DFT results

* MgNb2O5(001) (#63), slab thickness = 14.7 Å: MACE-MPA-0 (machine-learned potential) specific surface energy 0.6 J/m²
* Cd4SSeTe2(010) (#8), slab thickness = 11.0 Å: DFT (PBE) (remark: doubtful: it includes the strain energy of another functional's geometry) specific surface energy 0.2 J/m²
* tetragonal GeO2(110), slab thickness = 12.5 Å: DFT-LDA (remark: doubtful: it includes the strain energy of another functional's geometry) specific surface energy 1.3 J/m²
* β-Si3N4 (P63/m), (0001) surface, 7.3 Å film: DFT (PBE) specific surface energy 2.7 J/m²; vs observed: Si3N4 (phase not stated): mean surface energy = 1.8 J/m² (clean powder)